DFT results

BaSrW2O8 [I-4]; LAK; ΔHf: -3.0 eV/atom